Simulation summary

orthorhombic WMo2O6 in #21
functional: PBEsol+DMFT
theoretical band gap: 0.00 eV

rhombohedral TiNb3S6Se2 in #166
functional: PET-OMAD-S (machine-learned potential)
elastic constant C44: 31.96 GPa
VRH Poisson's ratio: 0.282
polycrystalline P-wave velocity: 4.495 km/s
v_t (polycrystal): 2.477 km/s
θ_D from the mean sound velocity: 307.6 K